Computed values

When LiNbO3-type MgTiO3 (R3c) (+1% biaxial strain in the (0001) plane) is calculated with HSE06, the cell length a is 5.111 angstrom, the c is 13.61 angstrom, the mass density is 3.889 g/cm^3, the average nearest-neighbor distance is 1.890 angstrom, the d_min(O–first shell) is 1.846 angstrom and the longest O bond length in the first coordination shell is 2.151 angstrom. When MgTiO3 (LiNbO3-type, R3c) is measured, a = 5.077, c = 13.716 Å (quenched from 21 GPa and 1600 °C, measured at ambient pressure, powder X-ray diffraction). When unstrained MgTiO3 (geikielite, ilmenite type, R-3) is measured, the density is 3.896 g/cm³ (299 K, X-ray diffraction).